Computed values

The (111) surface of Cs2GeCl6 [Fm-3m] (5.9 Å film) was studied in revPBE (remark: doubtful: it includes the strain energy of another functional's geometry), where its surface energy per unit area equals 0.01 J/m^2.

The (11-20) face of AuCuSnBi [P3m1, trigonal] (d_slab = 8.9 Å) was studied in PET-OMat-S (machine-learned potential), where its surface energy per unit area equals 0.53 J/m^2.

Within LDA, the (010) face of alpha-Ga (d_slab = 19.1 Å) (remark: doubtful: it includes the strain energy of another functional's geometry) is found to have a surface energy per unit area of 1.22 J/m^2. Measurements on Ga (Cmce) find a mean surface energy of 0.77 J/m² (293 K).

Within PET-MAD-S 1.6 (machine-learned potential), the (100) surface of In3GaTe2Se2 [C2] (12.2 Å film) (remark: doubtful: the cells may differ in a second way, such as a distortion that only some of them made, so their differences needn't come from the stated change) is found to have a surface energy per unit area of 0.13 J/m^2.

The (010) surface of GaAl2P3 [Imm2] (17.4 Å film) was studied in PET-OMat-S (machine-learned potential), where its surface energy per unit area equals 0.92 J/m^2.

The (100) face of K2PdAs2 [Cmcm, orthorhombic] (d_slab = 13.2 Å) was studied in PBE, where its surface energy per unit area equals 0.29 J/m^2.

Within WC, the (100) face of ordered Ge0.5Si0.5O2 [Cmmm, orthorhombic] (d_slab = 12.3 Å) (remark: doubtful: it includes the strain energy of another functional's geometry) is found to have a surface energy per unit area of 1.41 J/m^2.

Within PET-OMat-S (machine-learned potential), the (100) face of YSc4N5 [C2/m, monoclinic] (d_slab = 9.4 Å) is found to have a surface energy per unit area of 2.66 J/m^2.

The (010) face of MgSiP2 [Pna21, orthorhombic] (d_slab = 12.1 Å) was studied in r2SCAN (remark: doubtful: it includes the strain energy of another functional's geometry), where its surface energy per unit area equals 0.78 J/m^2.

Within LDA, the (11-20) surface of CaFI [P63/mmc] (5.5 Å film) (remark: doubtful: it includes the strain energy of another functional's geometry) is found to have a surface energy per unit area of 0.21 J/m^2.

The (001) face of Zr3CN2 [Immm, orthorhombic] (d_slab = 9.9 Å) was studied in LDA, where its surface energy per unit area equals 2.96 J/m^2.

Within SevenNet-0 (machine-learned potential), the (001) face of W2MoSi6 [C222, orthorhombic] (d_slab = 19.8 Å) is found to have a surface energy per unit area of 1.09 J/m^2.

The (100) face of CaZn2Ge2 [P4/nmm, tetragonal] (d_slab = 6.3 Å) was studied in PBE+D3(BJ) (remark: doubtful: it includes the strain energy of another functional's geometry), where its surface energy per unit area equals 1.10 J/m^2.

The (010) face of Cd2HgSeTe2 [Imm2, orthorhombic] (d_slab = 6.9 Å) was studied in PET-MAD-S 1.6+D3(BJ) (machine-learned potential), where its surface energy per unit area equals 0.40 J/m^2.

Within SevenNet-l3i5 (machine-learned potential), the (001) surface of ScGaO3 [C2/m] (5.9 Å film) is found to have a surface energy per unit area of 1.14 J/m^2.

Within LDA, the (110) face of rocksalt CaSe [Fm-3m, cubic] (d_slab = 8.3 Å) is found to have a surface energy per unit area of 0.98 J/m^2.

The (110) face of B2 KCl (d_slab = 7.9 Å) was studied in LDA (remark: doubtful: it includes the strain energy of another functional's geometry), where its surface energy per unit area equals 0.29 J/m^2. As measured, KCl (Fm-3m) has a mean surface energy of 0.11 J/m² (298 K).

Within EAM (force field), the (11-20) face of CuAl3 [R-3m, rhombohedral] (d_slab = 7.1 Å) is found to have a surface energy per unit area of 1.18 J/m^2.

The (100) face of CoNiGeSi [P21, monoclinic] (d_slab = 13.5 Å) was studied in r2SCAN (remark: doubtful: it includes the strain energy of another functional's geometry), where its surface energy per unit area equals 1.18 J/m^2.

The (100) surface of GeSc2Se2Te2 [Imm2] (14.0 Å film) was studied in PBEsol, where its surface energy per unit area equals 0.30 J/m^2.

Within PBEsol, the (11-20) face of ordered AlP0.5As0.5 [R3m, rhombohedral] (d_slab = 17.8 Å) is found to have a surface energy per unit area of 0.89 J/m^2.

The (111) surface of Au [Fm-3m] (11.8 Å film) was studied in r²SCAN+D3(BJ) (remark: doubtful: it includes the strain energy of another functional's geometry), where its surface energy per unit area equals 1.21 J/m^2. As measured, Au (Fm-3m) has a mean surface energy of 1.41 J/m² (at melting point, in vacuum, zero creep).

The (110) surface of NbP [I41md] (8.2 Å film) was studied in PBE (remark: doubtful: it includes the strain energy of another functional's geometry), where its surface energy per unit area equals 2.21 J/m^2.

Within PET-OMat-S (machine-learned potential), the (101) face of RuNiSi4 [P4/mmm, tetragonal] (d_slab = 9.6 Å) is found to have a surface energy per unit area of 1.14 J/m^2.

The (100) surface of LaNi2Ge2 [I4/mmm] (4.2 Å film) was studied in PW91 (remark: doubtful: it includes the strain energy of another functional's geometry), where its surface energy per unit area equals 1.32 J/m^2.

The (100) face of ordered LiBiSe1.5S0.5 [Imm2, orthorhombic] (d_slab = 5.6 Å) was studied in PET-OMAD-S (machine-learned potential), where its surface energy per unit area equals 0.16 J/m^2.

The (0001) face of rh-In2O3 (d_slab = 7.3 Å) was studied in LDA, where its surface energy per unit area equals 1.37 J/m^2.

The (110) face of Mn2ZnAl [P4/mmm, tetragonal] (d_slab = 3.8 Å) was studied in LDA (remark: doubtful: it includes the strain energy of another functional's geometry), where its surface energy per unit area equals 2.54 J/m^2.

The (0001) face of Li3Al2 [R-3m, rhombohedral] (d_slab = 9.4 Å) was studied in LDA (remark: doubtful: it includes the strain energy of another functional's geometry), where its surface energy per unit area equals 2.05 J/m^2.

The (100) face of ordered In0.5Al0.5N [Pna21, orthorhombic] (d_slab = 8.6 Å) was studied in PET-OMAD-S+D3(BJ) (machine-learned potential), where its surface energy per unit area equals 2.13 J/m^2.

The (100) surface of rutile VO2 [P42/mnm] (11.5 Å film) was studied in PBE+U (remark: doubtful: it includes the strain energy of another functional's geometry), where its surface energy per unit area equals 0.22 J/m^2.

The (11-20) face of ordered CdSe0.5Te0.5 [R3m, rhombohedral] (d_slab = 6.7 Å) was studied in MACE-MPA-0 (machine-learned potential), where its surface energy per unit area equals 0.21 J/m^2.